An S atom (in F2S, which has no bond to the surface; bonded to 2 F) of reacted SF6 (split into F2S (with no bond to the surface) and 4 × F (on Ti)) on bare TiN(100) (coverage 0.86 per nm²) was studied in r2SCAN+rVV10 (remark: other products may be lower), where its d_S-F equals 1.61 Å and its z coordinate relative to the highest non-hydrogen atom of the slab without adsorbate equals 4.1 Å.
H interstitial close to the Si(001)/Al2O3 interface (7.9 Å into the Si from interface 2, the lower (001) face of Si against Al2O3, bonded to 2 Si at charge +1, bonded to 1 Si at charge -1) was studied in hybrid DFT (HSE06) (remark: one site in one model; a metastable level; this method missed its lab check; includes rebonding), where its vertical charge transition level above the Si VBM (charge -1 → 0) equals 0.33 eV, its E_relax after vertical transition (-1 → 0) equals 0.39 eV and its configuration-coordinate difference ΔQ between the 0 and -1 charge states equals 7.3 amu^½ Å.
Within ωB97M-V//ωB97X-D3(BJ), loss of a neutral Se atom on electron ionization of gaseous Se(SiH3) to leave SiH3⁺ and 2 free electrons (remark: not checked against measurements) is found to have a 0 K thermochemical threshold energy of 11.16 eV.
the gas-phase reaction SiBr2I2 → SiBr2 + I2 was studied in PBE0-D3(BJ) (remark: the same calculation in ωB97M-V missed its lab check on main-group barriers), where its Eyring activation enthalpy at 298 K (single step) equals 289.3 kJ mol⁻¹ and its single-step activation entropy at 298 K and 1 bar equals 10 J/(mol K).
[CuF(H2O)5]⁺ = [CuF(OH)(H2O)3] + H2O + H⁺ (aqueous) was studied in ωB97M-V/SMD//B3LYP-D4 with 12 explicit outer waters (remark: this method missed its lab check; the method's mean absolute error on like measurements is 1.6 log units), where its pK_a at 25 °C equals 7.3 and its standard Gibbs free energy of reaction at 25 °C equals 41.8 kJ mol⁻¹.
Within r2SCAN+rVV10//rev-vdW-DF2, cyclo[C(CHCH3)CHCHCHCH] on Si-terminated IrSi(011) (axes b < a < c) (remark: the same calculation in rev-vdW-DF2 missed its lab check on binding energies) is found to have an adsorption free energy in the harmonic approximation at 200 °C and 10 Pa of -1.16 eV, an adsorption free energy in the harmonic approximation at 300 °C and 10 Pa of -0.85 eV and an adsorption free energy in the harmonic approximation at 400 °C and 10 Pa of -0.55 eV.
atomic Cl adsorbed on fluorinated MgO(111), with 13.1 bridging F per nm² (coverage of 1.09 × 10¹⁴ cm⁻²) was studied in rev-vdW-DF2//r2SCAN+rVV10 (remark: not checked against measurements), where its adsorption energy E_ads (negative = exothermic) equals -0.16 eV and its E_ad referenced to 0.5 Cl2 equals 1.25 eV.
Chromium at an interstitial site in c-BN was studied in DD-RSH-CAM (remark: a lower state may be missing; this method missed its lab check on levels), where its full width at half maximum of the emission band at room temperature for hole capture at charge 0 equals 0.72 eV.